Computed values

* H atom loss from gaseous Al(O)H to form AlO: PBE0-D3(BJ)//ωB97X-D3(BJ) (remark: not checked against measurements) bond cleavage energy at 0 K 2.92 eV
* amorphous In-Ga-Zn oxide (In:Ga:Zn = 4:1:1), In atom (bonded to 5 O and 1 H; to 6 O without the defect; 1.93 Å from the defect) at an O vacancy holding one H (charge -1; as H on metal; the missing O was bonded to 2 In and 2 Ga; nearest metals Ga at 1.8 Å, Ga at 2.2 Å, In at 2.3 Å, In at 2.3 Å and Ga at 3.4 Å): HSE06 on r2SCAN geometries (remark: such values missed their lab check, which had only other elements; a learned potential made the glass; the structure isn't a minimum in HSE06; it may ionize in a larger cell; metals trap two of the electrons, and in HSE06 such forms are almost never as stable as charge +1) ¹¹⁵In quadrupole coupling C_Q (eQV_zz/h) 176 MHz
* OH-terminated α-cristobalite SiO₂(101) (4.9 single silanols/nm²), etch step (*O)3SiF + FNO(g) → (*O)2SiF2 + *ONO (FNO breaking the Si-O back bond), 1.63 nm² surface cell: r2SCAN+rVV10 bond distance of the new Si–F bond in the final state 1.57 Å, bond distance of the new O–N bond in the final state 1.57 Å
* amorphous In-Ga-Zn-O (In:Ga:Zn = 3:1:1), Zn atom (neighbours O at 1.89, 1.93, 2.05 and 2.19 Å; nearest metal In at 3.12 Å; 2.07 Å from the defect) at an O vacancy (charge +2; the missing O was bonded to 2 In, 1 Ga and 1 Zn; nearest metals Zn at 2.1 Å, In at 2.4 Å, Ga at 2.5 Å, In at 2.7 Å and Zn at 3.3 Å): HSE06 ΔSCF on r2SCAN geometries (remark: not checked against measurements; a learned potential made the glass; includes a lasting rearrangement of the glass; without the cell's charged background, about 0.2 eV higher per unit of positive charge) Zn 2p binding energy relative to the average for zinc in the defect-free film 0.43 eV
* amorphous In-Ga-Zn oxide (In:Ga:Zn = 2:2:1), In atom (bonded to 5 O; 3.11 Å from the defect) at interstitial H (charge -1; as H on metal; nearest metals Ga at 1.6 Å, In at 2.7 Å, Zn at 2.8 Å, In at 3.1 Å and Ga at 3.5 Å): LAK on r2SCAN geometries (remark: such values missed their lab check, which had only other elements; a learned potential made the glass; usually not the lowest form at this charge; includes a lasting rearrangement of the glass) ¹¹⁵In quadrupole coupling C_Q (eQV_zz/h) 156 MHz
* bare W(110), MoOF4 adsorbed on a full inhibitor layer of butanethiol (bound by BuSH → C4H9* + S* + ½ H2; 2.7 per nm²), less one molecule per cell,, 1.48 nm² cell: r2SCAN+rVV10 (remark: not checked against measurements) E_ads of the molecule (negative = bound) -4.06 eV
* substitutional indium on an tantalum site in a-TaN, unweighted average over sites: PBEsol on r2SCAN geometries (remark: not checked against measurements; a learned potential made the glass) substitutional defect formation energy (bulk In and bulk Ta reservoirs) 3.49 eV
* Ru (P6₃/mmc, No. 194), Ru-site Pt at the energy barrier top for 1/3[11̄00] shear on (0001): RPBE on r2SCAN geometries (remark: not checked against measurements; the reference site may not be converged) ΔE_seg (site adjacent to the fault plane, nearest position, negative = segregation favored) -0.328 eV
* h-BN (P6₃/mmc, No. 194), calcium on the boron site, chemical potentials referenced to the elemental phases: DFT-HSE06 (remark: not checked against measurements) formation energy (E_F = E_g/2) 5.88 eV, stable charge state q at midgap E_F -1 e, E_form at the VBM (q = +1) 5.04 eV, E_form at the VBM (q = 0) 6.34 eV, E_form at the VBM (q = -1) 8.64 eV
* wurtzite AlN with 8.33% Zn and 8.33% Ti on the cation sublattice, (0001) epitaxial film, +2% biaxial strain, alloy modeled by one Al₄₀Zn₄Ti₄N₄₈ SQS: r2SCAN+rVV10 mean Born effective charge of Al, ⊥ c 2.60 e, mean Z*_zz of Al (z ∥ c) 2.78 e, mean Born effective charge of Zn, ⊥ c 1.83 e, mean Z*_zz of Zn (z ∥ c) 2.10 e, mean Born effective charge of Ti, ⊥ c 3.37 e, mean Z*_zz of Ti (z ∥ c) 4.17 e
* isolated neutral Zr–Ag atom pair, lowest electronic state found, relative to the separated-atom limit: scalar-relativistic ωB97M-V (remark: not checked against measurements) potential energy of interaction with the atoms 2.2 Å apart 0.088 eV, potential energy of interaction with the atoms 2.4 Å apart -0.872 eV
* otherwise H-saturated Si(001)(2×1), reaction Si2H6(g) → SiH3* + SiH3* (dissociative adsorption; SiH3 goes to the Si atom and SiH3 to the Sn atom) at the two atoms of one dimer (bare Si and bare Sn), 2.36 nm² surface cell: HSE06-D3(BJ)//r2SCAN+rVV10 with a CCSD(T) cluster correction (remark: r2SCAN+rVV10 missed its lab check on barriers; one fragment hasn't reached its own site) activation energy from the adsorbed state 0.48 eV, transition state energy with respect to the isolated reactants -0.08 eV, overall reaction barrier, maximum energy rise from any state to a subsequent state 0.48 eV
* rutile SnO₂, tin vacancy, charge -3, spin 1/2, about C1 symmetry, nucleus: Sn with 6 O at 2.06 to 2.07 Å, 3.56 Å from the atom with the most spin: PBEsol on HSE06 geometries ∫(ρ↑ − ρ↓) dV over the atom's Voronoi cell -0.001 electrons
* RuAl (CsCl prototype), Σ3 (111)[11̄0] symmetric tilt grain boundary, Ti on Ru site, solute concentration at the boundary of 1 atom/0.62 nm²: DFT-PBEsol (remark: not checked against measurements; the fracture surfaces are metastable) effect of solute on work of separation, per solute atom, Rice-Wang (positive = cohesion-enhancing, negative = embrittling), ground-state solute site on either fracture surface -2.17 eV
* polar Pca2₁ Hf₀.₅Zr₀.₅O₂ with cation-site fractions of 3.12% Y and 3.12% Ta, stress-free, single Hf₁₅Zr₁₅YTaO₆₄ special quasirandom structure, collective polarization reversal through the nonpolar tetragonal intermediate: HSE06 on r2SCAN+rVV10 geometries (remark: not checked against measurements) polarization reversal barrier 54.6 meV per formula unit
* gaseous Pd(CO)2, name: dicarbonylpalladium: binary-encounter-Bethe (BEB) theory on Hartree-Fock orbitals with an ωB97M-V threshold (remark: not checked against measurements; Hartree-Fock's electronic state may differ from DFT's) electron collisional ionisation rate coefficient in a Maxwellian plasma with kT_e = 2 eV 3.5e-16 m³/s, electron collisional ionisation rate coefficient in a Maxwellian plasma with kT_e = 3 eV 2.3e-15 m³/s, electron collisional ionisation rate coefficient in a Maxwellian plasma with kT_e = 5 eV 1.4e-14 m³/s, electron collisional ionisation rate coefficient in a Maxwellian plasma with kT_e = 10 eV 6.8e-14 m³/s
* amorphous HfO2 with 6.7 OH per nm², O atom (in C5HF6O2; bonded to C; accepting an H bond from O) of reacted hexafluoroacetylacetone (enol) (split into C5HF6O2 (on Hf) and H (on O)), coverage 0.84 per nm²: r2SCAN+rVV10 (remark: one small patch, and a learned potential made the glass; other products may be lower) O–C bond length 1.24 Å, H···A contact length of the accepted hydrogen bond (D = O) 1.69 Å, vertical distance above the highest heavy atom of the adsorbate-free surface -0.6 Å
* Ta₂N (P3̄m1, No. 164), Cu randomly substituted for Ta, 5% of Ta sites, equivalent to 3.0 per 100 total lattice sites: r2SCAN on PBEsol geometries density of states at the Fermi level 0.38 states/(eV atom)
* W solute at the Σ5(001) twist GB in bcc Mo, substitutional at Mo site, 1.01 solute atoms/nm²: LAK + Landauer transport (remark: the same calculation in r2SCAN missed its lab check on pure metals' clean boundaries; the solute hardly binds there; the solute's site lies off the boundary plane; may not be converged) additional specific resistance due to the solute 0.010 fΩ m², specific resistance (resistance × area) 1.20 fΩ m², average electron reflection coefficient 58.8 %, G/A (Landauer) 0.4922 ×10¹⁵ S/m²
* N2 adsorbed on bare CoSi2(111), ending in a Si-Co-Si trilayer, coverage 0.91 per nm², intact: r2SCAN+rVV10 shortest bond from adsorbate N to surface Co 1.81 Å, largest change in d(N–N) from the free to the adsorbed molecule 0.021 Å
* Ge in place of one Al atom 2.9 Å below the Al-terminated NiAl(100) surface: r2SCAN+rVV10 on rescaled rev-vdW-DF2 geometries (remark: the same calculation in rev-vdW-DF2 missed its lab check on pure metals; the clean slab may be magnetic) Ge_Al defect formation energy with chemical potentials from solid Ge and solid Al 1.22 eV
* cyclo[CH₂CH₂CH₂CH₂CH] bound to the Si termination of MnP-type RhSi(011) (indexed with b < a < c): optB88-vdW//rev-vdW-DF2 (remark: the same calculation in rev-vdW-DF2 missed its lab check) energy of formation from CH₄(g) and H₂(g) 2.86 eV
* CH₃OH on (010)-oriented NiSi with a mixed Ni/Si terminating layer (crystal axes chosen so that b < a < c): detailed balance with unit sticking on optB88-vdW//rev-vdW-DF2 (remark: the same calculation in rev-vdW-DF2 missed its lab check on binding energies) lg(k_des/s⁻¹) at T = 200 °C 7.6, lg(k_des/s⁻¹) at T = 300 °C 9.1, lg(k_des/s⁻¹) at T = 400 °C 10.1
* the gas-phase dissociative electron attachment e⁻ + SiCl2I → SiClI⁻ + Cl: PBE0-D3(BJ)//ωB97X-D3(BJ) (remark: not checked against measurements) thermochemical reaction threshold ΔE(0 K) 1.44 eV